Calculated properties

We ran r²SCAN+rVV10 on the (1 0 0) surface plane of orthorhombic yttrium tantalate [Pmn2<sub>1</sub>, No. 31] (t<sub>film</sub> = 3.5 Å) and found that its CBM depth below vacuum is 2.06 eV. When the (1 0 0) surface plane of tetragonal In<sub>2</sub>GaPSb<sub>2</sub> [I-4m2, No. 119] (t<sub>film</sub> = 10.9 Å) is calculated with PBEsol, the CBM depth below vacuum is 4.10 eV. When the (11-20) surface of MgZn3Te4 [P3m1] (10.8 Å film) is calculated with r²SCAN+rVV10, the CBM depth below vacuum is 3.23 eV. We ran SCAN+rVV10 on a 2D sheet of orthorhombic copper germanate (2L) (remark: not the ground state) and found that its CBM depth below vacuum is 5.70 eV. When the (1 0 0) surface plane of orthorhombic CaMgSb<sub>2</sub> [Pmmn, No. 59] (t<sub>film</sub> = 4.4 Å) is calculated with PBEsol, the CBM depth below vacuum is 4.06 eV. When the (10-11) surface plane of trigonal MgZn<sub>2</sub>N<sub>2</sub> [P-3m1, No. 164] (t<sub>film</sub> = 5.1 Å) is calculated with r²SCAN, the CBM depth below vacuum is 3.26 eV. When the (10-10) surface plane of trigonal CaSn<sub>2</sub>Te<sub>3</sub> [P-3m1, No. 164] (t<sub>film</sub> = 7.7 Å) is calculated with HSE06, the CBM depth below vacuum is 4.12 eV. When the (11-20) surface plane of trigonal InBSb<sub>2</sub> [P3m1, No. 156] (t<sub>film</sub> = 4.0 Å) is calculated with PBEsol, the CBM depth below vacuum is 4.31 eV. When the (11-20) surface plane of trigonal CsPbTlBr<sub>6</sub> [P312, No. 149] (t<sub>film</sub> = 3.8 Å) is calculated with HSE06, the CBM depth below vacuum is 4.04 eV. When the (1 0 0) surface plane of monoclinic RbAuSeS<sub>2</sub> [C2/c, No. 15] (t<sub>film</sub> = 12.1 Å) is calculated with PBEsol, the CBM depth below vacuum is 3.43 eV. When the (1 0 0) surface plane of tetragonal hafnium germanate [P4/nbm, No. 125] (t<sub>film</sub> = 7.6 Å) is calculated with TASK, the CBM depth below vacuum is 2.39 eV. We ran r²SCAN on the (1 0 0) surface plane of orthorhombic YVO<sub>3</sub> [Pnma, No. 62] (t<sub>film</sub> = 5.6 Å) and found that its CBM depth below vacuum is 2.92 eV. When the (10-10) surface plane of rhombohedral CuPtF<sub>6</sub> [R-3, No. 148] (t<sub>film</sub> = 5.8 Å) is calculated with HSE06, the CBM depth below vacuum is 8.91 eV. When the (0 1 0) surface plane of monoclinic Fr<sub>2</sub>Zn<sub>2</sub>Te<sub>3</sub> [C2/m, No. 12] (t<sub>film</sub> = 4.5 Å) is calculated with PBEsol (remark: doubtful: the cells may differ in a second way, such as a distortion that only some of them made, so their differences needn't come from the stated change), the CBM depth below vacuum is 2.31 eV. We ran HSE06 on the (1 0 0) surface plane of tetragonal AgZn<sub>2</sub>BO<sub>4</sub> [I-42m, No. 121] (t<sub>film</sub> = 9.5 Å) and found that its CBM depth below vacuum is 5.14 eV. We ran TM on a 2D sheet of orthorhombic ZnTeMoO<sub>6</sub> [P2<sub>1</sub>2<sub>1</sub>2, No. 18] (thickness 1 layer) and found that its CBM depth below vacuum is 4.59 eV.